First-principles data

TaN (tantalum nitride) [P-6m2], interstitial iodine (I_i) diffusion, stable site: I in place of N, N pushed out, fastest path inside the (001) plane, 1 bar partial pressure of I2, dilute, no compound forming
functional: PBEsol + harmonic transition-state theory on rescaled r2SCAN geometries and vibrations
remark: not checked against measurements; the small cell strains the interstitial, raising its energy; the small cell strains the saddle, raising its energy; one saddle of the network is mostly a move of host atoms, with an assumed prefactor; a lower path may have been missed
log10 permeability in atoms/(m·s) at 100 °C: -263.7
log10 permeability in atoms/(m·s) at 400 °C: -138.6
log10 permeability in atoms/(m·s) at 800 °C: -80.6